Within r2SCAN+rVV10, Hg₃SiO₂F₆ (P3̄m1, No. 164) is found to have a hole mass (in the ab plane) of 3.1 m_e and a hole mass (along c) of 19 m_e.